Computed values

Compound, Symmetry, Functional, Elastic constant (C11) [GPa], Elastic constant (C12) [GPa], Elastic constant (C13) [GPa], Elastic constant (C33) [GPa], Elastic constant (C44) [GPa], Elastic constant (C14) [GPa]
Ga₄AuPd₃, R3, r²SCAN, 208, 102, 102, 217, 57.7, 4.8